ZnHgCdTe₃ (space group P3m1, #156) (-3.6% biaxial strain parallel to (0001), zero out-of-plane strain) was studied in GGA-PBEsol (remark: without LO-TO splitting), where its highest-frequency Γ mode without LO–TO splitting equals 197 cm⁻¹.
Rh2Cu (space group I4/mcm) (+1% biaxial strain in the (100) plane) was studied in GGA-PBE, where its V/N equals 14 Å³ per atom.
Within SevenNet-0 (machine-learned potential), PdPt₃Si₄ (space group Pm, #6) is found to have a V/N of 15 Å³ per atom.
CoRu₂Sr₃O₉ (space group P1̄, #2) was studied in PBE+U, where its V/N equals 13 Å³ per atom.